With PBEsol, we obtain for ordered Sn₀.₅Ge₀.₁₂₅Si₀.₃₇₅ in R3m (+4.5% shear strain between [1-100] and [0001]) a frequency of the lowest Γ-point optical mode (negative values denote imaginary frequencies) of 26.42 cm^-1.
Calculations on Ga₃Mg₂Ru in R3̄m with HSE06 yield a frequency of the lowest Γ-point optical mode (negative values denote imaginary frequencies) of 58.68 cm^-1.
With r2SCAN, we obtain for InGaAs2 in P3m1 a frequency of the lowest Γ-point optical mode (negative values denote imaginary frequencies) of 48.72 cm^-1, a mean phonon thermal conductivity κ_ph at a temperature of 300 K of 18.04 W/(m·K), an in-plane (⊥ c) lattice thermal conductivity at 300 K of 18.54 W/(m·K), a lattice thermal conductivity κ_L along c at 300 K of 17.03 W/(m·K) and an isotropic average of the lattice thermal conductivity tensor at 300 K in the absence of isotopic disorder of 18.17 W/(m·K). Experiment gives In0.5Ga0.5As (alloy, F-43m) a thermal conductivity of 0.05 W/(cm K), or 5 W/(m K) (polycrystal, lattice part, minimum of the alloy series).
With SevenNet-0+D3(BJ) (machine-learned potential), we obtain for Al₂Se₅ in C2/m (-3% uniaxial strain along [010], other dimensions held) a frequency of the lowest Γ-point optical mode (negative values denote imaginary frequencies) of -102.5 cm^-1.
With r²SCAN+D3(BJ), we obtain for beryllium monosulfide in P3̄m1 (on the lattice of BeSe) a frequency of the lowest Γ-point optical mode (negative values denote imaginary frequencies) of 169.6 cm^-1.
Calculations on Au₂CuSnSr in I4̄m2 with PET-MAD-S 1.6 (machine-learned potential) yield a frequency of the lowest Γ-point optical mode (negative values denote imaginary frequencies) of 54.31 cm^-1.
With PBEsol, we obtain for BaBiLi₂P in I4mm a frequency of the lowest Γ-point optical mode (negative values denote imaginary frequencies) of 44.43 cm^-1.
With PET-MAD-S 1.6+D3(BJ) (machine-learned potential), we obtain for F₆Fr₃Lu in I4/m a frequency of the lowest Γ-point optical mode (negative values denote imaginary frequencies) of 47.20 cm^-1.
With r²SCAN+D4, we obtain for C₂CuNa in P4/mmm (+1% biaxial strain in the (110) plane) a frequency of the lowest Γ-point optical mode (negative values denote imaginary frequencies) of 99.77 cm^-1.
With r2SCAN, we obtain for CuTi₅ in Cmmm (on the lattice of V5Cu) a frequency of the lowest Γ-point optical mode (negative values denote imaginary frequencies) of 125.6 cm^-1.
With PET-OMat-S (machine-learned potential), we obtain for CuPt in P4/nmm a frequency of the lowest Γ-point optical mode (negative values denote imaginary frequencies) of 84.58 cm^-1.
With PBEsol, we obtain for Sr2LaAgF8 in I4/mmm a frequency of the lowest Γ-point optical mode (negative values denote imaginary frequencies) of 71.36 cm^-1, an average ε_∞ of 2.539, a polarization-averaged long-wavelength refractive index of 1.593 and a n_e − n_o of -0.007.
With r2SCAN, we obtain for GeHf₂ in I4/mcm (-0.5% uniaxial strain along [110]) a frequency of the lowest Γ-point optical mode (negative values denote imaginary frequencies) of 92.96 cm^-1.
With PET-MAD-S 1.6+D3(BJ) (machine-learned potential), we obtain for Ca₂LiNTe in P4/mmm a frequency of the lowest Γ-point optical mode (negative values denote imaginary frequencies) of 112.3 cm^-1.
Calculations on F₆Ra₂Zn in P3̄m1 with r²SCAN+D3(BJ)-ATM yield a frequency of the lowest Γ-point optical mode (negative values denote imaginary frequencies) of 82.99 cm^-1, an average ε_∞ of 2.618, a polarization-averaged long-wavelength refractive index of 1.618 and a n_e − n_o of -0.010.
Calculations on CaCu₄Pt in P6̄m2 with PET-OMAD-S (machine-learned potential) yield a frequency of the lowest Γ-point optical mode (negative values denote imaginary frequencies) of 90.11 cm^-1.
Calculations on Cu₈NiRu₃ in P3̄m1 (on the lattice of Co3NiCu8) with PET-OMat-S (machine-learned potential) yield a frequency of the lowest Γ-point optical mode (negative values denote imaginary frequencies) of 103.8 cm^-1.
With PET-OMat-S (machine-learned potential), we obtain for AsGa₃In₂P₄ in Imm2 a frequency of the lowest Γ-point optical mode (negative values denote imaginary frequencies) of 49.94 cm^-1, a mean phonon thermal conductivity κ_ph at a temperature of 300 K of 21.27 W/(m·K) and an isotropic average of the lattice thermal conductivity tensor at 300 K in the absence of isotopic disorder of 21.59 W/(m·K).
Calculations on NiOZr₃ in Cmcm (+1.5% biaxial strain in the (010) plane) with HSE06 yield a frequency of the lowest Γ-point optical mode (negative values denote imaginary frequencies) of 88.23 cm^-1.
With PET-MAD-S 1.6 (machine-learned potential), we obtain for NaN3 in I4/mcm a frequency of the lowest Γ-point optical mode (negative values denote imaginary frequencies) of 106.8 cm^-1.
Calculations on ordered In₀.₁₂₅Al₀.₈₇₅N in P3m1 with r2SCAN yield a frequency of the lowest Γ-point optical mode (negative values denote imaginary frequencies) of 67.15 cm^-1, a mean phonon thermal conductivity κ_ph at a temperature of 300 K of 114.3 W/(m·K), an in-plane (⊥ c) lattice thermal conductivity at 300 K of 155.2 W/(m·K), a lattice thermal conductivity κ_L along c at 300 K of 32.59 W/(m·K) and an isotropic average of the lattice thermal conductivity tensor at 300 K in the absence of isotopic disorder of 114.8 W/(m·K).
Calculations on Be₃SeTe₃Zn in Pm (+2% biaxial strain in the (100) plane) with PET-OMAD-S (machine-learned potential) yield a frequency of the lowest Γ-point optical mode (negative values denote imaginary frequencies) of 52.86 cm^-1.
Calculations on ordered MgS₀.₅Te₀.₅ in P3m1 (-3% uniaxial strain along [0001], other dimensions held) with HSE06 yield a frequency of the lowest Γ-point optical mode (negative values denote imaginary frequencies) of 30.26 cm^-1.
With r2SCAN, we obtain for As₃GaIn₄P₂ in R3m a frequency of the lowest Γ-point optical mode (negative values denote imaginary frequencies) of 35.20 cm^-1.